[DD-r2SCANH with spin-orbit coupling] Li2MoO4 in I-42d, No. 122: minimum direct energy gap less the fundamental gap with the dielectric-dependent hybrid DD-r²SCANH = 0.01 eV
[DD-r2SCANH] magnesite (MgCO3) in R-3c, No. 167: minimum direct energy gap less the fundamental gap with the dielectric-dependent hybrid DD-r²SCANH = 0.49 eV
[DD-r2SCANH with spin-orbit coupling] Lu2CI2 in P-3m1, No. 164: minimum direct energy gap less the fundamental gap with the dielectric-dependent hybrid DD-r²SCANH = 0.95 eV
[DD-r2SCANH with spin-orbit coupling] I-Cu2WS4: minimum direct energy gap less the fundamental gap with the dielectric-dependent hybrid DD-r²SCANH = 0.33 eV
[DD-r2SCANH with spin-orbit coupling] K3ZnPH2 in Cm, No. 8: minimum direct energy gap less the fundamental gap with the dielectric-dependent hybrid DD-r²SCANH = 0.18 eV
[DD-r2SCANH with spin-orbit coupling] cubic perovskite SrSiO3: minimum direct energy gap less the fundamental gap with the dielectric-dependent hybrid DD-r²SCANH = 0.65 eV
[DD-r2SCANH with spin-orbit coupling] LiYBe2F8 in I-4m2, No. 119: minimum direct energy gap less the fundamental gap with the dielectric-dependent hybrid DD-r²SCANH = 0.00 eV
[DD-r2SCANH with spin-orbit coupling] Cs2LiGaP2 in Ibam: minimum direct energy gap less the fundamental gap with the dielectric-dependent hybrid DD-r²SCANH = 0.03 eV
[DD-r2SCANH] AlPO4 tridymite in P63mc, No. 186: minimum direct energy gap less the fundamental gap with the dielectric-dependent hybrid DD-r²SCANH = 0.00 eV
[DD-r2SCANH with spin-orbit coupling] Li2CdSiS4 in I-4: minimum direct energy gap less the fundamental gap with the dielectric-dependent hybrid DD-r²SCANH = 0.12 eV
[DD-r2SCANH with spin-orbit coupling] Na3ZnO(PO4) in Pna21, No. 33: minimum direct energy gap less the fundamental gap with the dielectric-dependent hybrid DD-r²SCANH = 0.00 eV
[DD-r2SCANH with spin-orbit coupling] RbAu in Pm-3m, No. 221: minimum direct energy gap less the fundamental gap with the dielectric-dependent hybrid DD-r²SCANH = 0.99 eV